Computed values

manganese ditelluride (Pa-3), (001) face, slab thickness = 9.6 Å by PBE → mean nearest-neighbour distance 2.705 angstrom, film thickness t from the outermost nuclear positions 8.626 angstrom, shortest interatomic contact 2.684 angstrom
Ge2N2O (Cmc2_1), (010) face, slab thickness = 8.7 Å by PBEsol → mean nearest-neighbour distance 1.787 angstrom, film thickness t from the outermost nuclear positions 7.295 angstrom, shortest interatomic contact 1.740 angstrom
MgCdZnTe3 (P3m1), (11-20) surface, 9.1 Å film by PBE → mean nearest-neighbour distance 2.719 angstrom, film thickness t from the outermost nuclear positions 7.583 angstrom, shortest interatomic contact 2.616 angstrom
β-LiPb, (110) face, slab thickness = 7.4 Å by PBEsol → mean nearest-neighbour distance 3.037 angstrom, film thickness t from the outermost nuclear positions 5.019 angstrom, shortest interatomic contact 3.037 angstrom
indium antimonide, (110) face, slab thickness = 18.2 Å by LDA → mean nearest-neighbour distance 2.784 angstrom, film thickness t from the outermost nuclear positions 16.54 angstrom, shortest interatomic contact 2.767 angstrom
ordered Ca2Si0.5Ge0.5 (P4/mmm), (101) face, slab thickness = 4.1 Å by PBEsol → mean nearest-neighbour distance 3.073 angstrom, film thickness t from the outermost nuclear positions 2.050 angstrom, shortest interatomic contact 3.069 angstrom
hexagonal vanadium diboride, (11-20) face, slab thickness = 7.5 Å by PBE → mean nearest-neighbour distance 1.898 angstrom, film thickness t from the outermost nuclear positions 6.037 angstrom, shortest interatomic contact 1.685 angstrom
In3Al2GaP3As3 (Cm), (010) face, slab thickness = 6.1 Å by PBEsol → mean nearest-neighbour distance 2.415 angstrom, film thickness t from the outermost nuclear positions 4.604 angstrom, shortest interatomic contact 2.323 angstrom